First-principles data

ordered Si₀.₅Ge₀.₅ in Imm2, No. 44, neutral interstitial Li, under +1.2% of biaxial strain in the (110) plane, 32-atom cell, Si-rich | DFT (PBEsol) | defect formation energy 0.25 eV
CaCu2ZrSn2 in R3m, (11-20) surface, 9.0 Å film | DFT (PBE) | surface energy γ 1.20 J m⁻²
K₃Mg₂CdF₉ in P3̄m1, No. 164 | PET-MAD-S 1.6 (machine-learned potential) | bulk elastic modulus 73 GPa
molybdenum trioxide-II, O-site N (site 2 of 3), 1 in 24 | rVV10 | substitution energy 4.49 eV